Calculated properties

Compound; Symmetry; Theory; Cell volume per atom [A^3/atom]
InAl2P2As; Imm2; GFN1-xTB (tight binding); 23.1